Calculated properties

Compound	Symmetry	Method	Zr 4d PDOS at EF (states/eV/Zr atom)	Rh 4d PDOS at EF (states/eV/Rh atom)
Mg5ZrRh6	Cmmm	r²SCAN	0.29	0.46